Calculated properties

Sr2ZrF8 in I-42m, no. 121 by DFT (r2SCAN) → mean net atomic charge of Sr from Bader analysis 1.74 e, mean net atomic charge of Zr from Bader analysis 2.91 e, mean net atomic charge of F from Bader analysis -0.80 e
BaSeS2 in P-421m, no. 113 by r2SCAN+rVV10 shifted to the HSE06 gap → long-wavelength refractive index 2.53, ε_inf 6.40, RI at 589 nm 2.72, long-wavelength birefringence 0.085, birefringence Δn at 589 nm 0.117, direct-transition absorption onset at α = 1 × 10⁴ cm⁻¹ 2.62 eV
RbK2Sn2Cl7 in Imm2, no. 44 by r2SCAN+rVV10 → mean net atomic charge of Rb from Bader analysis 0.90 e, mean net atomic charge of K from Bader analysis 0.85 e, mean net atomic charge of Sn from Bader analysis 1.29 e, mean net atomic charge of Cl from Bader analysis -0.74 e
YCmZr2O7 in Imma, no. 74 by DFT (r2SCAN) → electron effective mass me* along the a direction 0.71 mₑ, electron effective mass along the c axis 0.71 mₑ, me*[010] 0.73 mₑ
Co3Mn3Nb2O16 in P1, no. 1 by r2SCAN+U → 44 component of the elastic stiffness tensor in Voigt notation 59.3 GPa, 55 component of the elastic stiffness tensor in Voigt notation 61.2 GPa, 66 component of the elastic stiffness tensor in Voigt notation 86.8 GPa, 14 component of the elastic stiffness tensor in Voigt notation 5.6 GPa, 15 component of the elastic stiffness tensor in Voigt notation 2.4 GPa, 16 component of the elastic stiffness tensor in Voigt notation -1.5 GPa
TiPdCu2 in Pmmn, no. 59 by DFT (r2SCAN) → mean net atomic charge of Ti from Bader analysis 1.49 e, mean net atomic charge of Pd from Bader analysis -0.92 e, mean net atomic charge of Cu from Bader analysis -0.29 e
BaCa2YPt in P4/mmm, no. 123 by DFT (r2SCAN) → 400–700 nm absorption cross section per volume of a sphere in water in the small-particle limit 31 μm²/μm³, 700–1350 nm absorption cross section per volume of a sphere in water in the small-particle limit 8.0 μm²/μm³
Rb4InBr5 in I4 by r2SCAN+rVV10 → 4p orbital population per Rb atom (occupied states) 6.0, centroid of the occupied Rb 4p PDOS (E_VBM = 0) -10.25 eV, 5s orbital population per In atom (occupied states) 1.9, centroid of the occupied In 5s PDOS (E_VBM = 0) -2.45 eV, 5p orbital population per In atom (occupied states) 0.9, 4p orbital population per Br atom (occupied states) 5.7
Ba2AlNpS6 in Fm-3m, no. 225 by DFT (r2SCAN) → enthalpy of formation -1.83 eV/atom
Nb4InAlC2 in P-6m2 by DFT (r2SCAN) → real part ε1 of the complex permittivity for 633 nm light 8.1, dielectric loss factor ε″ at 633 nm wavelength 14
Rh4CuAl3 in R-3m by DFT (r2SCAN) → Im ε_inter at ħω = 3 eV 14, Im ε_inter at ħω = 5 eV 4.5
Rb3Pb2Br3Cl4 in Imm2, no. 44 by r2SCAN+rVV10 → electric field gradient (EFG) Vzz at lead nuclei -5.08 ×10²¹ V/m², ηQ(Pb) 0.69
Hf6SiBi2 in P-62m, no. 189 by DFT (r2SCAN) → Im ε_inter at ħω = 3 eV 8.9, Im ε_inter at ħω = 5 eV 8.9
Ba2Gd2Si4O13 in C2/c by DFT (r2SCAN) → 44 component of the elastic stiffness tensor in Voigt notation 66.5 GPa, 55 component of the elastic stiffness tensor in Voigt notation 48.7 GPa, 66 component of the elastic stiffness tensor in Voigt notation 49.4 GPa, 15 component of the elastic stiffness tensor in Voigt notation -19.8 GPa, 25 component of the elastic stiffness tensor in Voigt notation -2.7 GPa, 35 component of the elastic stiffness tensor in Voigt notation -11.8 GPa
Mn2Au3Al in Cmmm by DFT (r2SCAN) → average Bader volume of Mn 11.4 Å^3, average Bader volume of Au 22.7 Å^3, average Bader volume of Al 7.0 Å^3
Ce2NSBr2 in Pmc21, no. 26 by r2SCAN+rVV10 → modulus of the sulfur nuclear quadrupole coupling e²Qq/h 2.17 MHz, frequency of the uppermost S NQR line 1.11 MHz